Ir in Fm-3m, free-standing 4.04 nm thick (100) film, 21 atomic layers by r2SCAN => geometry-optimised interlayer separation (layers 1 and 2 from the top) 1.818 Å, geometry-optimised interlayer separation (layers 2 and 3 from the top) 1.945 Å, geometry-optimised interlayer separation (layers 3 and 4 from the top) 1.930 Å
Ta2 cluster on Cu(100), putative global minimum, unreacted with the surface by RPBE (remark: the same calculation in r2SCAN+rVV10 missed its lab check) => binding energy per atom relative to isolated adatoms (positive = bound) 1.12 eV, energy to remove one atom from the cluster as an isolated adatom 2.24 eV, E_f/atom, referenced to the bulk metal 2.54 eV, cluster binding energy per atom with respect to atoms in vacuum (> 0 if bound) 4.94 eV
gas-phase reaction H2O + SiH(OSiH3)3 → H2 + Si(OH)(OSiH3)3, second reactant: a molecular model of a hydride; surface modeled: silica by ωB97M-V//ωB97X-D3(BJ) (remark: not checked against measurements) => 298 K reaction enthalpy -106.8 kJ mol⁻¹, Δ_rG(100 °C, 1 bar) -101.9 kJ mol⁻¹, Δ_rG(200 °C, 1 bar) -100.6 kJ mol⁻¹, Δ_rG(300 °C, 1 bar) -99.5 kJ mol⁻¹, Δ_rG(400 °C, 1 bar) -98.7 kJ mol⁻¹
amorphous In-Ga-Zn oxide (In:Ga:Zn = 10:1:1), Ga atom (neighbours O at 1.79, 1.84 and 1.85 Å; H at 1.63 Å; nearest metal In at 3.11 Å; 1.63 Å from the defect) at an O vacancy holding one H (charge +1; as H on metal; the missing O was bonded to 2 In and 1 Ga; nearest metals Ga at 2.0 Å, In at 2.4 Å, In at 2.7 Å, In at 3.1 Å and In at 3.3 Å) by LAK ΔSCF on r²SCAN geometries (remark: not checked against measurements; a learned potential made the glass; without the cell's charged background, about 0.2 eV higher per unit of positive charge) => ΔBE(Ga 2p) relative to the Ga mean in the defect-free film 0.04 eV
bare monoclinic HfO2(-111), ordered monolayer of the phosphonic acid C2H7O3P (R-PO(OH)2 → RPO3H* + H*, R = ethyl, H* on a surface anion), 2.29 molecules per nm², 1 per cell by optB88-vdW on rev-vdW-DF2 geometries (remark: not checked against measurements; protons moved, so the layer isn't quite the equation's product) => monolayer formation energy per molecule from the uncoated substrate and the vapor (negative values favorable) -3.90 eV
amorphous In-Ga-Zn oxide (In:Ga:Zn = 2:2:1), H atom (neighbours Zn at 2.03 Å (which has 4 O), Zn at 2.06 Å (4 O); nearest O at 2.22 and 2.51 Å) with the most spin in its sphere at interstitial H (charge 0; as H on metal; nearest metals Zn at 2.0 Å, Zn at 2.1 Å, Ga at 2.8 Å, Zn at 2.9 Å and Ga at 3.0 Å) by r2SCAN (remark: a learned potential made the glass; this form is never the stable one in HSE06) => isotropic hyperfine coupling a_iso(¹H) 1174 MHz, principal value of A(¹H) with the smallest magnitude 1171 MHz, second-strongest principal hyperfine coupling to the hydrogen-1 nucleus 1175 MHz, ¹H hyperfine coupling tensor principal component (largest in magnitude) 1177 MHz
amorphous InZnO_x (In/Zn = 1/3), Zn atom (bonded to 5 O; to 4 O without the defect; 2.45 Å from the defect) at interstitial H (charge -1; as a hydroxyl; nearest metals Zn at 2.3 Å, Zn at 2.4 Å, In at 2.7 Å, Zn at 2.7 Å and Zn at 2.8 Å) by HSE06 on r²SCAN geometries (remark: such values missed their lab check; a learned potential made the glass; it may ionize in a larger cell; metals trap two of the electrons, and in HSE06 such forms are almost never as stable as charge +1; the sign means little, as η is near 1) => ⁶⁷Zn quadrupole coupling constant (C_Q) 15.2 MHz
Nb adatom on NbSi2(10-11) (C40 structure, Si-terminated), surface reconstruction not considered by PBEsol (remark: the same calculation in r2SCAN missed its lab check on pure metals' adatoms; its lowest form is Nb on Si's site plus Si adatom; a lower path may exist; may depend on the cell's size; may not be converged with the cell's size; uses lower magnetic states in which it wasn't relaxed; another, rearranged cut of this plane is lower; this ideal face wouldn't be stable in equilibrium) => hopping barrier along [010] 1.72 eV, diffusion activation energy Q = E_f + E_m along [010], stoichiometric crystal at 300 °C 2.40 eV, migration barrier along [010] relative to the lowest metastable state on the path 0.91 eV, saddle-point energy for hopping along [010], referenced to the unreconstructed defect 1.24 eV, migration energy E_m for motion across [010] 2.16 eV, diffusion activation energy Q = E_f + E_m across [010], stoichiometric crystal at 300 °C 2.84 eV